1L-SnO/1L-ZrNI
functional: r²SCAN+rVV10 with HSE06 band edges
remark: this method failed a lab check: barrier for holes
VBO (ZrNI − SnO): 0.703 eV

SiC2N4 (110) (Pn-3m) on top of AlP (110) (F-43m)
functional: r²SCAN+rVV10
work of interfacial separation: 0.772 J m⁻²
shortest film–substrate distance: 1.94 Å
interfacial dipole: -0.474 eV